1. Y4Ag3Zn (Pmm2): r²SCAN electrons per atom (filled shells, Y 4d) 2.2, band centre from the Fermi level (filled shells, Y 4d) -1.67 eV, electrons per atom (filled shells, Ag 4d) 9.7, band centre from the Fermi level (filled shells, Ag 4d) -5.41 eV, electrons per atom (filled shells, Zn 3d) 9.9, band centre from the Fermi level (filled shells, Zn 3d) -7.26 eV
2. AuZnAl (Fddd): r²SCAN electrons per atom (filled shells, Au 5d) 9.6, band centre from the Fermi level (filled shells, Au 5d) -5.77 eV, electrons per atom (filled shells, Zn 3d) 10, band centre from the Fermi level (filled shells, Zn 3d) -7.45 eV, electrons per atom (filled shells, Al 3p) 2.5, band centre from the Fermi level (filled shells, Al 3p) -3.69 eV
3. LaMgPtAl (Amm2): r²SCAN electrons per atom (filled shells, La 5d) 2.4, band centre from the Fermi level (filled shells, La 5d) -2.44 eV, electrons per atom (filled shells, La 4f) 0.2, band centre from the Fermi level (filled shells, La 4f) -1.95 eV, electrons per atom (filled shells, Pt 5d) 9.1, band centre from the Fermi level (filled shells, Pt 5d) -3.88 eV
4. La6Ti2O5S8 (P21/m): r²SCAN electrons per atom (filled shells, O 2p) 4.8, band centre from the valence band top (filled shells, O 2p) -3.66 eV, electrons per atom (filled shells, S 3p) 4.6, band centre from the valence band top (filled shells, S 3p) -1.66 eV